{"compound": "clean TiN(100)", "system": "reaction [C6H6N]* + Mo(CO)6 → [C6H6N]Mo(CO)5* + CO at a full inhibitor layer of aniline (bound by aniline → C6H6N* + ½ H2; 4.5 per nm²), less one molecule per cell,, 1.78 nm² supercell, gas pressure 10 Pa", "method": "transition-state theory on rev-vdW-DF2//r2SCAN+rVV10", "remark": "not checked against measurements; its electronic state is in doubt; with estimated vibrations", "activation energy for reaction out of the adsorbed state from the Arrhenius equation at 250 °C [eV]": 1.61, "log10 of the forward rate constant from the adsorbed state (s⁻¹) at 250 °C": -5.7}
{"compound": "bare amorphous HfO2", "system": "reaction Ru(tmm)(CO)3 → Ru(tmm)(CO)2* + CO (Ru(tmm)(CO)3 = tricarbonyl(trimethylenemethane)ruthenium), 1.19 nm² cell, gas at 10 Pa", "method": "transition-state theory on HSE06-D3(BJ)//r2SCAN+rVV10", "remark": "r2SCAN+rVV10 missed its lab check on sticking probabilities; one patch of a glass that a learned potential made; the adsorbed molecule has a nearly broken bond", "activation energy for reaction out of the adsorbed state from the Arrhenius equation at 250 °C [eV]": 1.47, "log10 of the forward rate constant from the adsorbed state (s⁻¹) at 250 °C": -0.4}
{"compound": "bare Cu(111)", "system": "reaction HfCl4 → HfCl3* + Cl* at a full inhibitor layer of thiophene (bound by thiophene → C4H3S* + ½ H2; 4.7 per nm²), less one molecule per cell,, 1.48 nm² cell, gas at 10 Pa", "method": "transition-state theory on r2SCAN+rVV10", "remark": "not checked against measurements; an unconfirmed saddle; the inhibitors move aside, over an unknown barrier; with estimated vibrations", "activation energy for reaction out of the adsorbed state from the Arrhenius equation at 250 °C [eV]": 0.23, "log10 of the first-order pre-exponential factor for reaction of the adsorbed species in s⁻¹ at 250 °C": 13.1, "log10 of the forward rate constant from the adsorbed state (s⁻¹) at 250 °C": 10.9, "log10(k_rev/s⁻¹) at 250 °C": 11.7, "log10 of the forward turnover frequency in s⁻¹ at 250 °C, neglecting the reverse reaction": 3.4}
{"compound": "clean Ru(0001) surface", "system": "reaction Cu(dmap)2 → C10H23CuN2O2* + H* (by C-H scission; Cu(dmap)2 = bis(1-dimethylamino-2-propoxo)copper), 1.57 nm² supercell, gas pressure 10 Pa", "method": "transition-state theory on rev-vdW-DF2//r2SCAN+rVV10", "remark": "this method missed its lab check on sticking probabilities; other bonds change too; the adsorbed molecule has a nearly broken bond", "activation energy for reaction out of the adsorbed state from the Arrhenius equation at 250 °C [eV]": 0.61, "log10 of the forward rate constant from the adsorbed state (s⁻¹) at 250 °C": 6.7}
{"compound": "clean W(110) surface", "system": "reaction C2H5S* + H2O → EtSH + OH* at a full inhibitor layer of ethanethiol (bound by EtSH → C2H5S* + ½ H2; 6.1 per nm²), 1.48 nm² supercell, gas pressure 10 Pa", "method": "transition-state theory on optB88-vdW//r2SCAN+rVV10", "remark": "r2SCAN+rVV10 missed its lab check on layers' densities and losses", "activation energy for reaction out of the adsorbed state from the Arrhenius equation at 250 °C [eV]": 0.37, "log10 of the forward rate constant from the adsorbed state (s⁻¹) at 250 °C": 4.6, "log10(k_rev/s⁻¹) at 250 °C": 11.8, "Arrhenius activation energy for desorption of the gaseous product at 250 °C [eV]": 1.15, "log10 k_des (k_des in s⁻¹) for the gaseous product at 250 °C": 7.3, "log10 of the reactive sticking probability at 250 °C": -12.4}
{"compound": "α-cristobalite SiO2(101) with 4.9 single silanols per nm²", "system": "reaction Ru(tmm)(CO)3 → Ru(tmm)(CO)2* + CO (Ru(tmm)(CO)3 = tricarbonyl(trimethylenemethane)ruthenium) at a full inhibitor layer of (dimethylamino)trimethylsilane (bound by SiMe3(NMe2) + H* → SiC3H9* + C2H7N; 2.5 per nm²), 1.63 nm² cell, gas at 10 Pa", "method": "transition-state theory on ωB97M-V//r2SCAN+rVV10", "remark": "not checked against measurements; with estimated vibrations", "activation energy for reaction out of the adsorbed state from the Arrhenius equation at 250 °C [eV]": 2.37, "log10 of the forward rate constant from the adsorbed state (s⁻¹) at 250 °C": -9.2, "log10(k_rev/s⁻¹) at 250 °C": 7.4, "log10 of the reactive sticking probability at 250 °C": -22.8}